Within ωB97M-V//ωB97X-D3(BJ), gaseous TiFCl (name: chlorofluorotitanium) is found to have a change in the cation's energy on relaxing from the neutral's geometry of -0.25 eV.